First-principles data

- nickel oxide Ni₃O₄ in Cmmm, #65: HSE06 calculated bandgap 2.3 eV
- hafnium iron antimonide HfFeSb in Pnma, #62: r2SCAN calculated bandgap 0.0 eV
- CeNi2Bi2 in C2/m: PBE average volume per atom 22 Å³/atom
- ordered W₀.₅Mo₀.₅F₃ in P4/mmm, #123: r2SCANh largest atom-resolved magnetic moment 1.69 μB, magnetization 0.00 T, E(lowest non-FM order) − E(FM) -168 meV per magnetic atom
- barium iron tungsten oxide Ba₂FeWO₆ in P4mm, #99, element: Fe: PBEsol+U+V mean Hubbard parameter U from linear-response calculations 7.35 eV, linear-response inter-site V averaged over the ligands 1.12 eV, d character of the VBM (PBEsol+U+V) 14 %
- thallium aluminum oxide TlAlO₂ in P2₁3, #198: HSE06 calculated Eg (direct) 3.85 eV, calculated band-gap energy (incl. SOC) 3.56 eV, volumetric mass density 6.94 g/cc, energy above the convex hull of competing phases 7 meV/atom
- HgZnGeS4 in P-42c: HSE06 net magnetic moment μ 0.0 μ_B/atom
- ScPt4Al in P4/mmm: r2SCAN volumetric mass density 15.42 g/cc, cohesive energy per atom 6.20 eV per atom, D(EF) 0.179 per eV per atom